Within GGA-PBEsol, the (100) surface of MnFe2Co3 (Cmmm) (8.3 Å film) is found to have a net moment of 2.17 μB/atom. The (100) surface of La2AuCu (Pmn21) (9.3 Å film) was studied in HSE12 (remark: doubtful), where its density of states within about 0.2 eV of the Fermi level equals 0.738 states/eV per atom.